Computed values

Zr3GeO (space group Cmcm, No. 63) by SevenNet-0 (machine-learned potential) -> bulk modulus K 157 GPa
BiGaPt2Zr2 (space group I-42d, No. 122), (110) facet, 4.5 Å thin film by r2SCAN+rVV10 -> surface energy per unit area 1.78 J m⁻²
InLaMgSr (space group F-43m, No. 216) by PET-OMAD-S (machine-learned potential) -> polycrystalline longitudinal sound velocity 3.420 km s⁻¹, transverse elastic wave velocity in the polycrystal 1.858 km s⁻¹, θ_D from elastic constants 196.6 K
Cu3Ag (space group P4/mmm, No. 123), (110) facet, 7.6 Å thin film by r2SCAN (remark: doubtful) -> density of states N(E) averaged over approximately E_F ± 0.2 eV 0.242 states/eV per atom
Pb2ScNaO6 (space group R3, No. 146), neutral lead-site vacancy (VPb) (site 1 of 2), supercell size: 30 atoms by r2SCAN -> average outward displacement of the defect's nearest neighbors 0.239 Å, maximum atomic displacement in the host lattice 0.314 Å
Mn3Cu9La2P7 (space group P-6, No. 174), tellurium-on-phosphorus substitution (TeP) (next to 3 Cu and 6 Mn), 1 in every 14 substituted by HSE06 (remark: not the ground state) -> total magnetization of the cell 28.9 Bohr magnetons, highest spin magnetic moment among all atomic sites 4.329 Bohr magnetons
Ir4La8Ba (space group P-1, No. 2), neutral iridium-site vacancy (VIr) (site 1 of 2), supercell size: 26 atoms by PBEsol -> density of states N(E) averaged over approximately E_F ± 0.4 eV 1.080 states/eV per atom
InLa3Ge (space group Fmmm, No. 69), (110) facet, 11.6 Å thin film by r2SCAN -> computed E_g 0.00 eV